Simulation summary

HfO2 (space group Pca21), Ti on Hf's site next to a vacancy of O, charge -2, spin 1, on the O site with 4 Hf at a mean 2.18 Å, about C1 symmetry, nucleus: Hf with 6 O at 2.03 to 2.23 Å, 3.72 Å from the atom with the most spin; r2SCAN on HSE06 geometries (remark: hardly checked against measurements for such a metal; the electron may be partly the host's own; the isotropic part lacks core polarization); isotropic ¹⁷⁷Hf hyperfine coupling a 7.49 MHz; axial ¹⁷⁷Hf hyperfine coupling b (A∥ = a + 2b) 0.77 MHz
HfZrO4 (hafnium zirconate) (space group #7), pair made of a substitutional fluorine impurity at the oxygen site and a substitutional lanthanum impurity at the hafnium site (F(O)–La(Hf)), polar orthorhombic phase, Hf and Zr in alternate (001) planes, charge -1, spin 1/2, on the O site with 1 Hf and 2 Zr at a mean 2.11 Å, about C1 symmetry, nucleus: Hf with 7 O at 2.05 to 2.23 Å, 3.38 Å from the atom with the most spin; DD-PBE0 on HSE06 geometries (remark: hardly checked against measurements for such a metal; the isotropic part lacks core polarization); isotropic ¹⁷⁷Hf hyperfine coupling a 28.8 MHz; axial ¹⁷⁷Hf hyperfine coupling b (A∥ = a + 2b) -0.86 MHz